r2SCAN+rVV10 gives the reaction Ge-Se + HF → Ge-F + H-Se of one molecule with one Ge-Se bond in amorphous GeSe2 (at one 2.44 Å bond picked for a low transition state, with the attacked Ge bonded to 2 Se, and the leaving Se to 2 Ge at an angle of 94° to the bond, with the molecule beside it, before it reacts) (remark: a learned potential made the glass) a leaving-group distance d(Ge–Se_lg) at the attacked Ge of 2.48 Å, a Ge–F distance (attacked atom to the molecule's F) of 4.41 Å, a distance between the F of the molecule and the transferred H of 0.96 Å and a distance between the leaving Se and the transferred H of 2.20 Å.